Calculated properties

[TASK] vacant O site near the junction of SiO2 with the (001) surface of Si, 5.3 Å into the amorphous SiO2 from interface 1 (remark: one site in one model; shallow levels aren't counted): stable charge across the gap of Si = 0.00 e
[HISS] Se-for-N substitution at an N dangling-bond site back-bonded to two Si, near the Si4O5N2/Si(001) interface, 3.7 Å into the amorphous Si4O5N2 from interface 2 (remark: one site in one model; shallow levels aren't counted): stable charge across the gap of Si = 0.00 e
[HISS] Si on Hf's site near the interface of HfO2/SiO2 on Si(001), 4.5 Å into the amorphous HfO2 from interface 3, the second interface of SiO2 with HfO2, at a site bonded to 7 O (remark: one site in one model; shallow levels aren't counted; includes a wider rearrangement of the stack): stable charge across the gap of Si = 0.00 e